DFT-PBEsol predicts that As1 Cs1 Cu1 [C2/m, No. 12] (remark: without LO-TO splitting) has a maximum zone-center phonon frequency (no LO-TO splitting) of 309 cm^-1.

DFT-r2SCAN predicts that the (010) surface of LaPd2Sn2 [C2/m] (6.8 Å film) has a vacuum work function of 3.97 eV.

LDA+U gives a V_{Cr}⁰ center in Cr1 F6 Hg1 [R3̄, No. 148] (32-atom cell) a cell spin magnetic moment of 2 μB and a highest spin magnetic moment among all atomic sites of 1.130 μB.

vdW-DF3-opt1 predicts that S1 Se3 Sr4 [P2/c, No. 13] (remark: doubtful: it includes the strain energy of another functional's geometry) has a heat of formation of -2.21 eV atom⁻¹.

DFT (LDA) predicts that a Se_{Cl} center in Ag2 Cl4 Zn1 [I4̄, No. 82] (3.12% Se) has a cell spin magnetic moment of 1 μB and a highest spin magnetic moment among all atomic sites of 0.505 μB.

DFT-HSE06 gives a Hf_{Nb} center in N5 Nb4 [I4/m, No. 87] (1 in 16) a DOS near E_F (about ±0.4 eV) of 0.154 states/eV per atom.

DFT-HSE06 predicts that an As_{Sb} center in Ga4 P3 Sb1 [Amm2, No. 38] (1 in 4) (remark: doubtful: it includes the strain energy of another functional's geometry) has a substitution energy of -0.94 eV.

rVV10 predicts that a Bi_{Sn} center in S2 Se2 Sn1 Zr1 [P1̄, No. 2] (1 in 4) has a DOS near E_F (about ±0.4 eV) of 0.391 states/eV per atom.

DFT-PBEsol gives Ga1 Mn3 Se8 V1 [R3m, No. 160] (remark: doubtful) a length of lattice vector a of 7.133 Å and a c lattice constant of 16.86 Å.

rev-vdW-DF2 predicts that Cr substituting for Ga (site 1 of 2) in GaSe [P-6m2] (1 in 16) (remark: doubtful) has a substitution energy of 1.83 eV.

rev-vdW-DF2 gives a Si_{B} center in B1 C1 Na1 [P6₃/mmc, No. 194] (1 in 18) a theoretical largest spacing between adjacent energy levels near the Fermi level of 0.646 eV and a theoretical electronic gap between occupied and empty levels of 0.000 eV.

DFT-HSE06 predicts that Au1 Pd2 Pt1(112̄0) surface [R3̄m, No. 166] (11.1 Å film) has a DOS near E_F (about ±0.2 eV) of 0.650 states/eV per atom.